Computed values

rock-salt magnesium oxide, Re substituting for Mg (Re<sub>Mg</sub>), charge -1, atom: Mg with 6 O at 1.98 to 2.11 Å, 4.2 Å from the defect
functional: PBEsol ΔSCF on r2SCAN geometries
remark: such values missed their lab check, which had only other elements; the frozen core may make Mg's shifts 10 to 20% too large
Mg 2p XPS chemical shift relative to the defect-free host: -0.49 eV